Computed values

Within HSE06, the (110) ordered Ba0.5Sr1.5Cu surface (C2/m) (d_slab = 8.3 Å) is found to have a vacuum work function of 2.5 eV.

An In-on-Sn substitution in SnSrF6 (Fm-3m) (1 out of 4) was studied in WC, where its calculated largest E_g near the Fermi energy equals 5.575 eV and its calculated electronic gap between occupied and empty levels equals 0.000 eV.

A Zr-on-Ti substitution in TiAg2Li2S4 (I-42m) (1 out of 4) was studied in PBEsol, where its substitutional energy equals -0.2 eV.

Experiment gives SnCu2S3 (phase not stated) a formation enthalpy of -263.79 kJ/mol, or -0.45567 eV/atom (298 K, from measured reaction enthalpy plus reference data). Within MACE-MPA-0+D3(BJ) (machine-learned potential), SnCu2S3 (Cmc2_1) is found to have a formation energy of -0.4 eV per atom.

Within PBEsol, CuFe2ScZr2 (I4mm) (remark: doubtful: the average over energy may be far from the value at the Fermi level itself, and can even change the other way) is found to have a near-Fermi-level density of states (DOS, window half-width ≈ 0.4 eV) of 0.739 states/eV per atom.

Within rev-vdW-DF2, a Cd-on-Nb substitution in C15 Cr2Nb (Fd-3m) (1 out of 8) is found to have a near-Fermi-level density of states (DOS, window half-width ≈ 0.4 eV) of 0.930 states/eV per atom.

A Ru-on-Bi substitution (next to 3 S) in sulphotsumoite (Bi3Te2S) (1 out of 18) was studied in rVV10 (remark: doubtful), where its substitutional energy equals 1.2 eV.

OsK2RbO4 (I-4m2) was studied in rMS-RPBEl (remark: doubtful: it includes the strain energy of another functional's geometry), where its formation energy equals -1.1 eV per atom.

A vanadium-on-Ti substitution in a sheet of TiHf2Se6 (1 out of 4) was studied in PBEsol, where its vacuum work function equals 5.4 eV.

Within HSE06, Li4Si2Se5S (Cm) is found to have a calculated bandgap energy of 3.2 eV.

A neutral In vacancy defect (site 3 of 3) in Ga5In3TeSe7 (P3m1) (48-atom cell, chemical potentials of the pure elements) was studied in PBEsol+D3(BJ) (remark: doubtful: it includes the strain energy of another functional's geometry), where its E_f equals 2.2 eV.

Ru5NbTa2Ti2 (P4/mmm) was studied in MACE-MPA-0 (machine-learned potential), where its compression modulus equals 213 GPa.